First-principles data

Q: What does ωB97M-V//ωB97X-D3(BJ) give for gaseous MgEt(NH2) (name: amido(ethyl)magnesium)?
A: The contribution of nitrogen 2p atomic orbitals to the molecular orbital that loses an electron on vertical ionization is 98 % and the root-mean-square (RMS) radius of the orbital from which the electron is removed in vertical ionization is 1.1 Å.

Q: What does ωB97M-V//ωB97X-D3(BJ) give for gaseous AlCl2(Me-amd) (name: dichloro(N,N'-dimethylacetamidinato)aluminium)?
A: The contribution of nitrogen 2p atomic orbitals to the molecular orbital that loses an electron on vertical ionization is 85 %, the contribution of hydrogen 1s atomic orbitals to the molecular orbital that loses an electron on vertical ionization is 10 % and the root-mean-square (RMS) radius of the orbital from which the electron is removed in vertical ionization is 1.8 Å.

Task: estimate the ωB97M-V//ωB97X-D3(BJ) result for gaseous InH2(hmds) (name: (bis(trimethylsilyl)amido)dihydridoindium).
Answer: contribution of nitrogen 2p atomic orbitals to the molecular orbital that loses an electron on vertical ionization 66 %, contribution of carbon 2p atomic orbitals to the molecular orbital that loses an electron on vertical ionization 20 %, contribution of hydrogen 1s atomic orbitals to the molecular orbital that loses an electron on vertical ionization 7 % and root-mean-square (RMS) radius of the orbital from which the electron is removed in vertical ionization 2.0 Å

Q: What does ωB97M-V//ωB97X-D3(BJ) give for gaseous Me-amd (name: the neutral radical of the N,N'-dimethylacetamidinato ligand)?
A: The contribution of nitrogen 2p atomic orbitals to the molecular orbital that loses an electron on vertical ionization is 84 %, the contribution of hydrogen 1s atomic orbitals to the molecular orbital that loses an electron on vertical ionization is 11 % and the root-mean-square (RMS) radius of the orbital from which the electron is removed in vertical ionization is 1.8 Å.

Q: What does ωB97M-V//ωB97X-D3(BJ) give for gaseous Ga(NMe2)3 (name: tris(dimethylamido)gallium)?
A: The contribution of nitrogen 2p atomic orbitals to the molecular orbital that loses an electron on vertical ionization is 76 %, the contribution of hydrogen 1s atomic orbitals to the molecular orbital that loses an electron on vertical ionization is 18 % and the root-mean-square (RMS) radius of the orbital from which the electron is removed in vertical ionization is 2.0 Å.

Q: What does ωB97M-V//ωB97X-D3(BJ) give for gaseous SnMe(NMe2)3 (name: tris(dimethylamido)(methyl)tin)?
A: The contribution of nitrogen 2p atomic orbitals to the molecular orbital that loses an electron on vertical ionization is 78 %, the contribution of hydrogen 1s atomic orbitals to the molecular orbital that loses an electron on vertical ionization is 18 % and the root-mean-square (RMS) radius of the orbital from which the electron is removed in vertical ionization is 2.3 Å.

Q: What does ωB97M-V//ωB97X-D3(BJ) give for gaseous SiF3(NEtMe) (name: (ethylmethylamino)trifluorosilane)?
A: The contribution of nitrogen 2p atomic orbitals to the molecular orbital that loses an electron on vertical ionization is 68 %, the contribution of hydrogen 1s atomic orbitals to the molecular orbital that loses an electron on vertical ionization is 13 %, the contribution of carbon 2p atomic orbitals to the molecular orbital that loses an electron on vertical ionization is 10 % and the root-mean-square (RMS) radius of the orbital from which the electron is removed in vertical ionization is 1.5 Å.

Q: What does ωB97M-V//ωB97X-D3(BJ) give for gaseous GaCl(NH2)2 (name: diamidochlorogallium)?
A: The contribution of nitrogen 2p atomic orbitals to the molecular orbital that loses an electron on vertical ionization is 98 % and the root-mean-square (RMS) radius of the orbital from which the electron is removed in vertical ionization is 1.9 Å.

Task: estimate the ωB97M-V//ωB97X-D3(BJ) result for gaseous GeCl3(NiPr2) (name: trichloro(diisopropylamino)germane).
Answer: contribution of nitrogen 2p atomic orbitals to the molecular orbital that loses an electron on vertical ionization 69 %, contribution of carbon 2p atomic orbitals to the molecular orbital that loses an electron on vertical ionization 16 %, contribution of chlorine 3p atomic orbitals to the molecular orbital that loses an electron on vertical ionization 5 % and root-mean-square (RMS) radius of the orbital from which the electron is removed in vertical ionization 1.7 Å

Task: estimate the ωB97M-V//ωB97X-D3(BJ) result for gaseous Zr(NMe2)2(OH)2 (name: bis(dimethylamido)dihydroxozirconium).
Answer: contribution of nitrogen 2p atomic orbitals to the molecular orbital that loses an electron on vertical ionization 68 %, contribution of hydrogen 1s atomic orbitals to the molecular orbital that loses an electron on vertical ionization 17 %, contribution of zirconium 4d atomic orbitals to the molecular orbital that loses an electron on vertical ionization 6 % and root-mean-square (RMS) radius of the orbital from which the electron is removed in vertical ionization 1.6 Å

Task: estimate the ωB97M-V//ωB97X-D3(BJ) result for gaseous Ga(NHMe)3 (name: tris(methylamido)gallium).
Answer: contribution of nitrogen 2p atomic orbitals to the molecular orbital that loses an electron on vertical ionization 86 %, contribution of hydrogen 1s atomic orbitals to the molecular orbital that loses an electron on vertical ionization 11 % and root-mean-square (RMS) radius of the orbital from which the electron is removed in vertical ionization 2.1 Å

Task: estimate the ωB97M-V//ωB97X-D3(BJ) result for gaseous Ta(NtBu)(NH2)3 (name: triamido(tert-butylimido)tantalum).
Answer: contribution of nitrogen 2p atomic orbitals to the molecular orbital that loses an electron on vertical ionization 65 %, contribution of tantalum 5d atomic orbitals to the molecular orbital that loses an electron on vertical ionization 18 %, contribution of carbon 2p atomic orbitals to the molecular orbital that loses an electron on vertical ionization 10 % and root-mean-square (RMS) radius of the orbital from which the electron is removed in vertical ionization 1.7 Å